First-principles data

Compound; System; Method; Remark; log₁₀ gas permeability in mol·m/(m²·s·Pa), that cell, dilute limit, 200 °C; log₁₀ gas permeability in mol·m/(m²·s·Pa), that cell, dilute limit, 400 °C; log₁₀ gas permeability in mol·m/(m²·s·Pa), that cell, dilute limit, 900 °C
TiSi₂O₆ (amorphous); one NH3 molecule, at one cell's bottleneck, in a ring of 1 Ti, 5 Si and 6 O atoms, centred 1.66 Å from the nearest atom of the undisturbed glass, closest contact H to O 1.76 Å; transition-state theory on r2SCAN+rVV10; "not checked against measurements; a learned potential made the glass; one of the path's saddles is unconfirmed, so the barrier may be too low; a lower path may be missing; uncertain by an order of magnitude or more; a real film may be far more permeable"; -20.4; -19.1; -17.6